DFT results

Mn segregant at the O-terminated Rh(111)/SiO$_{2}$(0001) coincidence interface (SiO$_{2}$ as α-quartz), energetically preferred interstitial site, solute coverage of one atom per 0.81 nm², surface unit cells matched 13:4, relative rotation 13.9°, -1.5% and -1.5% strain on SiO$_{2}$
functional: r²SCAN
remark: not checked against measurements; an idealized interface, with no sites tried inside the SiO2
segregation energy from a substitutional site in bulk Rh (negative if bound): -0.87 eV